We ran PBEsol on ordered AlTa0.5Nb0.5O4 in Pnc2 (+0.75% isotropic strain within the (100) plane) and found that its electron effective mass m* is 1.01 mₑ.
When Cr3SnP in P-421m is calculated with PET-OMat-S (machine-learned potential), the E_form is 0.2 eV/atom.